a-SiO₂ (4.1 OH/nm²), reaction [C7H18NO2Si]* + Ru(tmm)(CO)3 → [C7H18NO2Si]Ru(tmm)(CO)2* + CO (Ru(tmm)(CO)3 = tricarbonyl(trimethylenemethane)ruthenium) at a full inhibitor layer of (3-aminopropyl)triethoxysilane (bound by APTES + H* → SiC7H18NO2* + C2H6O; 1.4 per nm²), less one molecule per cell,, 1.45 nm² slab cell, gas phase at 10 Pa | transition-state theory on ωB97M-V//r2SCAN+rVV10 (remark: not checked against measurements; an unconfirmed saddle; one patch of a glass that a learned potential made; the slab has a lower form; with estimated vibrations) | log10 of the rate constant of the reaction from the adsorbed state in s⁻¹ (250 °C) -9.6